Cl substituting for Co at the Σ11 (113)[1-10] symmetric tilt grain boundary in fluorite CoSi2, substituting for Co 3.6 Å from the boundary plane, one solute atom per 0.94 nm² / r²SCAN (remark: not checked against measurements) / solute segregation energy, referenced to a substitutional site in bulk CoSi2 (negative values favour segregation) 0.48 eV